Calculated properties

[r2SCAN+rVV10] fivefold site of GaF3(01-12), ligand transfer F* + AlCl(CH3)2 → Cl* + AlF(CH3)2, which hands Cl to a top Ga atom (originally bonded to 5 F; already with 1 Cl in place of as many F), 2.01 nm² cell (remark: this method missed its lab check on barriers; a higher saddle may lie on the way; no saddle was found; other bonds change too; the ligand ends on another atom): energy barrier from the start of the reaction path = 1.81 eV
[binary-encounter-Bethe (BEB) theory on G0W0 levels//ωB97X-D3(BJ)] gaseous AlCl(NHtBu), name: (tert-butylamido)chloroaluminium (remark: not checked against measurements): 70 eV total electron ionisation (EI) cross-section = 20.8 Å², 100 eV total electron ionisation (EI) cross-section = 19.9 Å², 200 eV total electron ionisation (EI) cross-section = 15.4 Å², 500 eV total electron ionisation (EI) cross-section = 8.86 Å², 1000 eV total electron ionisation (EI) cross-section = 5.32 Å²
[HSE06 ΔSCF on r2SCAN geometries] indium gallium oxide (amorphous, 1 In per 5 Ga), O atom (of a hydroxyl; neighbours Ga at 1.89 Å (which has 4 O), Ga at 1.90 Å (4 O); H at 1.018 Å; 1.02 Å from the defect) at interstitial H (charge +1; as a hydroxyl; nearest metals Ga at 2.3 Å, Ga at 2.5 Å, Ga at 2.6 Å, Ga at 3.0 Å and Ga at 3.2 Å) (remark: a learned potential made the glass; without the cell's charged background, about 0.2 eV higher per unit of positive charge): O 1s XPS binding energy shift vs. the mean over O atoms in the defect-free film = 1.38 eV
[r²SCAN] indium gallium oxide (amorphous, 1 In per 2 Ga), O atom (bonded to 2 In and 1 Ga at 1.84 to 2.29 Å), defect-free, quenched sample 8 (remark: such values missed their lab check; a learned potential made the glass): ¹⁷O QCC (C_Q) = 5.37 MHz, quadrupole asymmetry parameter η = 0.55
[r²SCAN] Ta at the Σ9 (114)[1-10] symmetric tilt grain boundary in fcc Cu, substituting on the most open Cu site, one solute atom per 1.08 nm² (remark: this method missed its lab check): energy of the segregated solute minus that of the solute on a substitutional site in bulk Cu = -0.60 eV
[r²SCAN] In on Si's site with added H near the interface of pseudomorphic Si0.75Ge0.25 on Si(001), 3.4 Å into the Si from interface 1 (remark: one site in one model; shallow levels aren't counted): lowest-energy charge state over the entire Si0.75Ge0.25 bandgap = 0.00 e
[optB86b-vdW on r2SCAN geometries] AlRh (Pm-3m, cubic), Ca_Al, rich limits set by the pure elements or spontaneous vacancies, ignoring other compounds (remark: not checked against measurements): solution energy of Ca under Rh-rich conditions, relative to bulk Ca = -0.26 eV, solution energy of Ca under Al-rich conditions, relative to bulk Ca = 1.47 eV
[PBEsol on HSE06 geometries] corundum (Al2O3), (Ca_Al–N_O) defect complex, charge -1, spin 1/2, about C1 symmetry: net spin magnetization summed over all Al sites = 0.01 electrons, net spin magnetization summed over all Ca sites = 0.03 electrons, net spin magnetization summed over all N sites = 0.79 electrons, net spin magnetization summed over all O sites = 0.18 electrons
[PBEsol ΔSCF on r2SCAN+rVV10 geometries] hydroxylated (-111) surface of monoclinic HfO2 with 2.3 terminal and 2.3 bridging OH groups per nm², C atom (in C5HF6O2; bonded to 3 F and C; one of 2 alike) of reacted hexafluoroacetylacetone (enol) (split into C5HF6O2 (on Hf) and H (on O)), coverage 0.76 per nm² (remark: not checked against measurements; other products may be lower): ΔBE(C 1s) relative to the C bonded to 3 F and C in gaseous hfacH, average of 2 such atoms = -1.42 eV
[ωB97X-D3(BJ)] the transition state of the gas-phase protolysis WO2Cl2 + CH3CH2OH → WO2(CH3CH2O)Cl + HCl, singlet path: interatomic distance R(W-Cl) of the cleaving bond = 2.75 Å, W-Cl Mayer bond order (breaking bond) = 0.38, interatomic distance R(H-O) of the cleaving bond = 1.32 Å, H-O Mayer bond order (breaking bond) = 0.28, forming W–O bond length = 1.97 Å, Mayer bond order of the developing tungsten–oxygen bond = 0.76
[ωB97X-D3(BJ)] gaseous LaCl2(NEt2)⁻, doublet, anion of: dichloro(diethylamido)lanthanum: distance between the central La atom and a coordinating Cl atom = 2.691 Å, La–N separation = 2.299 Å, Cl–La–Cl valence angle = 116 °, smallest angle subtended at lanthanum by its chlorine and nitrogen neighbours = 107 °, θ_max(Cl–La–N) = 113 °
[r²SCAN] antipolar Pbca-Hf0.5Zr0.5O2 with 9.38% of the host cations replaced by gallium and 9.38% by phosphorus, stress-free, one quasi-random Hf13Zr13Ga3P3O64 cell (remark: not checked against measurements): min(apc, bpc, cpc) = 4.994 Å, median of the three pseudocubic lattice parameters = 5.127 Å, length of the longest pseudocubic cell edge = 5.228 Å
[PBE0-D3(BJ)//ωB97X-D3(BJ)] the product complex of the gas-phase protolysis Hf(CH3O)4 + HCOOH → Hf(CH3O)3(HCOO) + CH3OH, singlet (remark: not checked against measurements): enthalpy at 298 K with respect to the infinitely separated reactants = -94.7 kJ/mol
[r2SCAN-D4//ωB97X-D3(BJ)] intermediate of the gas-phase ligand exchange MgCp2 + Al(CH3)3 → Mg(CH3)Cp + Al(CH3)2Cp, singlet, with both the old and the new bonds (remark: not checked against measurements): enthalpy at 298 K with respect to the infinitely separated reactants = -40.6 kJ/mol
[PBEsol on HSE06 geometries] hafnon (HfSiO4), (N_O–Y_Hf) defect complex, charge 0, spin 1, about Cs symmetry, nucleus: Si with 3 O at 1.58 to 1.60 Å and 1 N at 1.77 Å, 1.77 Å from the atom with the most spin (remark: the isotropic part lacks core polarization): isotropic HFCC of ²⁹Si = 23.7 MHz, b(²⁹Si) (A∥ = a + 2b) = -0.32 MHz
[r2SCAN+rVV10] bare (111)-oriented Ir, band of the antisymmetric deformation of CH3 bonded to Al and Ir (the lower in wavenumber of 2 such; one mode per cell) at the reacting site before the step Cl* + AlMe2* → AlMe2Cl (earlier: AlMe2Cl monomer dissociates at its bond to Cl), 1.0 nm² cell (remark: such values missed their lab check in r2SCAN+rVV10): harm. freq. = 1413 cm⁻¹, harmonic frequency ω of the deuterated analog (D for H) = 1028 cm⁻¹
[r2SCAN+rVV10] single Au atom adsorbed on monolayer 1T-SnS2, unreacted with the surface (remark: this method missed its lab check; rests on an intact structure that is metastable against reacting with the surface): E_bind vs. free atom (> 0 if bound) = 1.53 eV
[r2SCAN+rVV10] α-Bi2Se3, Cl_Se, on the 6c site with 3 Bi neighbours at a mean 2.85 Å: chlorine Bader net charge at a total defect charge of +1 = -0.63 e
[DD-PBE0] an O vacancy in amorphous In-Hf-Zn oxide (In:Hf:Zn = 3:1:2), mean over sites (remark: a learned potential made the glass; not checked against measurements; in r2SCAN it would probably ionise first at most sites; a larger cell would probably lower r2SCAN's barrier at most sites): minimum one-hop energy barrier for vacancy migration, charge 0 = 1.33 eV
[HSE] rutile TiO2 (P42/mnm, tetragonal), Tc_Ti, net spin 3 μB at charge 0 and 2 μB at charge -1 (remark: depends on the cell's size; such values missed their lab check): Franck–Condon shift dFC in charge state 0, from the geometry of charge state -1 = 0.91 eV, mean number of phonons emitted (Huang–Rhys factor) on relaxing in charge state 0 from the charge -1 geometry = 23, accepting-mode phonon energy ħΩ for charge state 0, along the 0/-1 configuration coordinate = 33 meV, accepting-mode phonon energy ħΩ for charge state -1, along the 0/-1 configuration coordinate = 32 meV
[RPBE//rev-vdW-DF2] reaction Cu(dmap)2* → Cu(CH3N(CH3)CH2C(CH3)O)(dmap)* + H* on Al/Cu-terminated η2-CuAl(001) (axes b < c < a), dmap: 1-dimethylamino-2-propoxide (remark: it probably has a faster way to split): activation energy (Ea) relative to the adsorbed reactant state = 1.62 eV, transition-state energy referenced to the vapor-phase reactant = -1.10 eV
[PBEsol on rescaled r2SCAN geometries] W (Im-3m, cubic), interstitial O-O pair, 108-site supercell, 2.26 Å apart, sharing 1 host neighbour, each O beside 4 W (remark: not checked against measurements; the interaction reaches far, so further shells and periodic images may matter): pair binding energy (positive when binding is favorable) = 1.252 eV
[r2SCAN+rVV10] nitrogen-doped polar orthorhombic ZrO2 (space group Pca2_1), N on 3.12% of anion sites, compensating V_O on 1.56% of O sites, clamped to the polar phase's (111) plane at +2% biaxial strain, in its own lowest orientation, Zr32O61N2 cell (remark: not checked against measurements): min(apc, bpc, cpc) = 5.110 Å, median of the three pseudocubic lattice parameters = 5.126 Å, length of the longest pseudocubic cell edge = 5.311 Å
[binary-encounter-Bethe (BEB) theory on Hartree-Fock orbitals with an ωB97M-V threshold] gaseous GeMe3, name: trimethylgermanium (remark: this method missed its lab check): total electron ionization (EI) cross-section maximum = 12.7 Å²
[optB88-vdW//rev-vdW-DF2] Al(C2H5)3_ad on the IrAl(110) facet terminated by both Al and Ir and already bearing PF3 at a surface density of 2.9 nm⁻², 1.02 nm² cell (remark: the same calculation in rev-vdW-DF2 missed its lab check on clean surfaces; a bond is so stretched that an adsorbate may be little more than its pieces; an adsorbed state may be short-lived; it may split as it lands): adsorbate binding energy (negative = attractive) = -1.38 eV, change in E_ads with respect to the pristine surface (positive = less strongly bound) = 0.67 eV
[GGA-PBEsol] β-Si3N4(0001) with 6.0 NH2/nm² and 6.0 NH/nm², band of the Si-N stretch of NH2 bonded to Si (mixed with the rock of CH3 bonded to Si; one mode per cell) at the reacting site after the step N-H* + SiMe3Cl → N-SiMe3* + HCl, 1.5 nm² cell (remark: such values missed their lab check in r2SCAN+rVV10; the product may have lower forms): harm. freq. = 839 cm⁻¹
[rev-vdW-DF2//r2SCAN+rVV10] initially unpassivated aluminum (100) surface with iodine adsorbed to an areal density of 12.6 atoms/nm², reaction I(g) → I(surface), 1.27 nm² cell (remark: r2SCAN+rVV10 missed its lab check; a lower structure may exist; a rebuilt layer, which a real surface needn't reach): average reaction energy from zero to this coverage = -2.31 eV
[HSE] AlN, P_N, net spin 0 μB at charge +4 and 1 μB at charge +3 (remark: it has rearranged away from the named sites; the same atoms are lower as another defect; a lower electronic state was found; an unsure charge correction; one vibration describes it poorly; such values missed their lab check): mean number of phonons emitted (Huang–Rhys factor) on relaxing in charge state +4 from the charge +3 geometry = 25, accepting-mode phonon energy ħΩ for charge state +4, along the +4/+3 configuration coordinate = 49 meV, mean number of phonons emitted (Huang–Rhys factor) on relaxing in charge state +3 from the charge +4 geometry = 67, accepting-mode phonon energy ħΩ for charge state +3, along the +4/+3 configuration coordinate = 37 meV, luminescence band width at 0 K for capture of an electron by the defect with charge +4 = 0.54 eV
[a mean-field microkinetic model on optB88-vdW//rev-vdW-DF2 (worse than guessing on published processes)] thermal ALD of MoSi2 on Si-terminated hexagonal MoSi2(10-11) from Mo(C6H6)2, then Si3H8, doses: 10 Pa for 2 s then 100 Pa for 10 s, with 5 s purges (remark: this model missed its lab check; the model has no sink for the precursor's carbon, so any that stays limits growth; no growth of MoSi2; that may be false, as this functional puts deposition too far uphill; the lack of growth may be false, as a ligand can't leave in the model): net Mo deposition per ALD cycle at 100 °C = 0.00 atoms/nm², net Si deposition per ALD cycle at 100 °C = 0.00 atoms/nm²
[rev-vdW-DF2] clean rutile SnO2(110), ordered monolayer of the thiol C11H24S (R-SH → RS* + H*, R = undecyl, H* on a surface anion), 3.11 molecules per nm², 2 per cell (remark: this kind of calculation missed its lab check; sensitive to the slab's thickness): coating thickness t (highest atom of the surface before coating to highest atom of the monolayer, H ignored) = 8.5 Å
[rev-vdW-DF2//r2SCAN+rVV10] SiMe3(NHSiMe3) adsorbed on Si(111), with one Cl on each top Si atom, coverage 0.87 per nm², intact (remark: not checked against measurements): electronic adsorption energy ΔE_ads, exothermic negative = -0.44 eV
[r²SCAN] amorphous Ga-Zn oxide (Ga:Zn = 2:1), Ga atom (bonded to 4 O; 3.34 Å from the defect) at interstitial H (charge -1; as a hydroxyl; nearest metals Ga at 2.5 Å, Ga at 2.7 Å, Ga at 3.1 Å, Ga at 3.3 Å and Ga at 3.3 Å) (remark: not checked against measurements; a learned potential made the glass; metals trap two of the electrons; includes a lasting rearrangement of the glass; without the cell's charged background, about 0.2 eV higher per unit of positive charge; with the core hole its sign may differ): initial-state Ga 1s core-level binding energy shift relative to the Ga average in the defect-free film = -0.24 eV, defect-induced initial-state shift in the Ga 1s binding energy of the same atom = -0.13 eV